Calculated properties

Q: What does HISS give for H_i near the interface of nitrided SiO₂ with polar-face 4H-SiC (interface 1: nitrided SiO₂/4H-SiC(0001), Si face, depth into amorphous SiO₂: 1.9 Å, bonded neighbors: 1 N (charge +1), 1 Si (charge -1)) (remark: one site in one model; shallow levels aren't counted)?
A: The stable charge state at the VBM of 4H-SiC is 1 e and the stable defect charge in the n-type limit (E_F = E_CBM) of 4H-SiC is -1 e.